Pd2Si in P-62m, interstitial F, most stable site, F next to 1 Si, F taken from HF with release of H2 by PBEsol on rescaled r2SCAN geometries (remark: not checked against measurements) → heat of solution without zero-point correction 2.12 eV, solution energy including r2SCAN zero-point energy 2.06 eV
wurtzite gallium(III) nitride, V_N-Fe_Ga pair, charge 0, spin 2, about Cs symmetry, nucleus: N with 3 Ga at 1.91 to 1.94 Å and 1 Fe at 2.02 Å, 2.02 Å from the atom with the most spin, mean of 2 alike by r2SCAN on HSE06 geometries (remark: in a test radical the isotropic part was over 25% off the all-electron value) → a_iso(¹⁴N) 4.28 MHz, ¹⁴N dipolar HFCC A_dip (A∥ = A_iso + 2A_dip) 0.69 MHz